First-principles data

| Crystal | Symmetry | Case | Functional | Result |
|---|---|---|---|---|
| trigonal W₂AgTe₄ | P3m1 | - | HSE06 | theoretical bandgap energy 0.00 eV |
| Ca3PtPd8 | R-3m | - | HSE06 | ΔEf -0.67 eV atom⁻¹ |
| hexagonal CoCu₇ | P-6m2 | - | PBEsol | volume 12.1 A^3/atom |
| Fe5RuPd4 | Cmmm | -1% biaxial strain in the (100) plane | PBEsol | a 3.803 Å; lattice constant b 18.58 Å; unit-cell parameter c 3.631 Å; mass per unit volume 10.44 g cm⁻³; mean nearest-neighbor separation 2.583 Å; shortest Fe–neighbor distance in the first coordination shell 2.548 Å |